Calculated properties

When a (112)-oriented surface of Cu4MnTe4 [#121] is calculated with r²SCAN, the r2SCAN E_ad(H2O) is -0.15 eV, the r2SCAN E_ad(NH3) is -0.38 eV and the H2O adsorption energy minus NH3 adsorption energy with the r2SCAN meta-GGA functional is 0.227 eV.
We ran r²SCAN+rVV10 on the (110) surface of BaPt4GaGe [Cmmm] and found that its work function is 2.6 eV.
When Ca24Ru5VO36 [#147] is calculated with HSE06, the volume per atom is 13 Å^3/atom.
We ran r²SCAN on Ca2Ti3O8 [#12] and found that its computed E_g^dir is 3.43 eV.
When Sr3MgTa2O9 [#164] is calculated with r²SCAN, the magnetic moment is 0.0 Bohr magnetons per atom.
When SrRh4Zn8 [#139] is calculated with r²SCAN, the shear elastic modulus is 49 GPa and the Young's modulus is 130 GPa.
When Zr7Nb(P2O7)8 [#2] is calculated with PBE0 (remark: the magnetic order is undecided), the magnetic moment is 0.0 Bohr magnetons per atom.
When a (10-12)-oriented surface of hP12-WB2 [#194] is calculated with r²SCAN, the E_surf is 2.4 J/m².
We ran the study of adsorption in HSE06 (starting from r²SCAN's structures) on a (010)-oriented surface of columbite CdNb2O6 and found that its O adsorption energy (HSE06) is 2.98 eV.
When KBiP2S6 [#4] is calculated with r²SCAN, averaged at 300 K, over all directions, the direction-averaged hole mass is 1.98 mₑ.
We ran r²SCAN+rVV10 on Rb2WSe4 [#62] and found that its volume per atom is 33 Å^3/atom.
We ran r²SCAN+rVV10 on the (121) surface of BaAu3In3 [Pmmn] and found that its E_surf is 0.9 J/m².
We ran G0W0 from r²SCAN, before the exciton on β-HfMo2O8 [#15] and found that its computed fundamental gap from G0W0 without electron–hole interaction is 4.84 eV.
We ran r²SCAN on K2C2 [I41/acd] and found that its theoretical density is 1.62 g/cm3, its energy above the lowest-energy combination of other phases is 166 meV/atom and its energy of cohesion is 4.10 eV per atom. When K2C2 (I41/acd) is measured, the density is 1.62 g/cm³ (X-ray).
We ran r²SCAN on Sr2Sc2O5 [C2/m] and found that its volume per atom is 15 Å^3/atom.
We ran r²SCAN+U on Mo4(P4O13)(PO4)(P2O7) [#2] and found that its theoretical density is 3.45 g/cm3 and its energy above the lowest-energy combination of other phases is 21 meV/atom.
When Cu16Mg8Sn7RuTe32 [#121] is calculated with r²SCAN+rVV10, the bulk modulus is 51 GPa.
We ran r²SCAN on the (010) surface of Fe2Co5Si [Pbam] and found that its E_surf is 2.3 J/m².
We ran r²SCAN on BaBi4O9 [P2/c] and found that its computed E_g is 1.2 eV.
When Li2TiN2 [#164] is calculated with r²SCAN, the theoretical density is 3.41 g/cm3 and the energy of cohesion is 4.71 eV per atom.
We ran r²SCAN+rVV10 on MgSnF6 [R-3] and found that its computed E_g is 6.3 eV.
We ran r²SCAN on a (001)-oriented surface of Ti3Mn2Hg [#123] and found that its E_surf is 1.4 J/m².
We ran r²SCAN on KTiTaO5 [#62] and found that its computed E_g^dir is 3.66 eV.
We ran r²SCAN+rVV10 on a (011)-oriented surface of SnHPO4 [#14] and found that its ionization potential (IP) is 6.4 eV.
When Ba2MgF6 [#139] is calculated with r²SCAN, the theoretical density is 5.14 g/cm3, the energy above the lowest-energy combination of other phases is 7 meV/atom and the energy of cohesion is 5.30 eV per atom.
When FeGa11Se30 [P1] is calculated with r²SCAN+rVV10, the computed E_g is 0.7 eV.
We ran r²SCAN on MgRhBi2 [P-3m1] and found that its shear elastic modulus is 25 GPa and its Young's modulus is 67 GPa.
When a (001)-oriented surface of Ti4O5 [#87] is calculated with r²SCAN, the r2SCAN E_ads(NH3, molecular) is -0.81 eV.
When MnAlCl6 [#1] is calculated with r²SCAN+rVV10, the volume per atom is 23 Å^3/atom.
We ran r²SCAN on Pt7Cu [Fm-3m] and found that its magnetic moment is 0.0 Bohr magnetons per atom.
When Ti3TaC4 [Pm-3m] is calculated with r²SCAN, the theoretical density is 7.43 g/cm3, the energy above the lowest-energy combination of other phases is 0 meV/atom, the energy of cohesion is 7.52 eV per atom and the electronic density of states at the Fermi level N(E_F) is 0.21 per eV per atom.
We ran r²SCAN on Nb3Zn3N [#227] and found that its lowest E_f (antisite pair) is 3.02 eV.